First-principles data

* the gas-phase dissociative electron attachment e⁻ + C2F5Br → C2F5 + Br⁻, parent molecule: bromopentafluoroethane: B2GP-PLYP-D3(BJ)//ωB97X-D3(BJ) (remark: not checked against measurements) thermochemical threshold energy at 0 K -0.43 eV
* gas-phase dissociative ionization e⁻ + MoCp(CO)2(NO) → Mo(CO)2(NO)⁺ + Cp + 2 e⁻: ωB97M-V//ωB97X-D3(BJ) (remark: not checked against measurements) thermochemical threshold energy at 0 K 11.67 eV
* electron-impact ion-pair formation from gas-phase GaH(OH) yielding GaH⁺ and OH⁻: r²SCAN-D4//ωB97X-D3(BJ) (remark: not checked against measurements) thermochemical threshold energy at 0 K 9.82 eV
* gas-phase dissociative ionization e⁻ + YCl2(NEtMe) → YCl(NEtMe)⁺ (rearranged) + Cl + 2 e⁻: ωB97M-V//ωB97X-D3(BJ) (remark: not checked against measurements) thermochemical threshold energy at 0 K 10.95 eV
* gas-phase dissociative ionization e⁻ + 4-MeC6H4NH2 → C7H8N (SMILES Cc1ccc([NH])cc1) + H⁺ + 2 e⁻, parent molecule: 4-methylaniline: ωB97M-V//ωB97X-D3(BJ) thermochemical threshold energy at 0 K 17.28 eV
* fragmentation of an isolated NbF$_5$(NH$_3$) molecule into NbF$_5$⁻ and NH$_3$ upon electron attachment: PBE0-D3(BJ)//ωB97X-D3(BJ) (remark: not checked against measurements) thermochemical threshold energy at 0 K -0.65 eV
* the gas-phase dissociative ionization e⁻ + Mo(NtBu)2(NMe2)2 → Mo(NtBu)(NMe2)2 + NtBu⁺ (rearranged) + 2 e⁻: r²SCAN-D4//ωB97X-D3(BJ) (remark: not checked against measurements; a ground state's spin is unsure) thermochemical threshold energy at 0 K 10.86 eV
* the gas-phase dissociative electron attachment e⁻ + MoO2Br2 → MoO2Br⁻ + Br: B2GP-PLYP-D3(BJ)//ωB97X-D3(BJ) (remark: not checked against measurements; a ground state's spin is unsure) thermochemical threshold energy at 0 K 1.47 eV
* gas-phase ion-pair formation e⁻ + AlMe2(OiPr) → AlMe(OiPr)⁺ + CH3⁻ + e⁻: B2GP-PLYP-D3(BJ)//ωB97X-D3(BJ) (remark: not checked against measurements) thermochemical threshold energy at 0 K 9.70 eV
* gas-phase dissociative ionization e⁻ + Si(O)Me → SiMe + O⁺ + 2 e⁻: B2GP-PLYP-D3(BJ)//ωB97X-D3(BJ) (remark: not checked against measurements) thermochemical threshold energy at 0 K 19.77 eV
* gas-phase dissociative electron attachment e⁻ + CuCp(C2H4) → Cu(C2H4) + Cp⁻: r²SCAN-D4//ωB97X-D3(BJ) (remark: not checked against measurements) thermochemical threshold energy at 0 K 2.31 eV
* electron attachment to an isolated TiO(OH) molecule with dissociation into neutral TiO and the OH⁻ anion: ωB97M-V//ωB97X-D3(BJ) (remark: not checked against measurements) thermochemical threshold energy at 0 K 2.98 eV
* the gas-phase dissociative ionization e⁻ + SbHMe → SbMe⁺ + H + 2 e⁻: r²SCAN-D4//ωB97X-D3(BJ) (remark: not checked against measurements) thermochemical threshold energy at 0 K 10.67 eV
* the gas-phase dissociative ionization e⁻ + Ru(allyl)I(CO) → Ru(allyl)(CO)⁺ + I + 2 e⁻: PBE0-D3(BJ)//ωB97X-D3(BJ) (remark: not checked against measurements) thermochemical threshold energy at 0 K 9.93 eV
* the gas-phase dissociative ionization e⁻ + GeI2 → GeI⁺ + I + 2 e⁻: CCSD(T)//ωB97X-D3(BJ) (remark: not checked against measurements) thermochemical threshold energy at 0 K 9.77 eV
* gas-phase EI fragmentation pathway AsClBr + e⁻ → AsBr + Cl⁺ + 2e⁻: r²SCAN-D4//ωB97X-D3(BJ) (remark: not checked against measurements) thermochemical threshold energy at 0 K 16.24 eV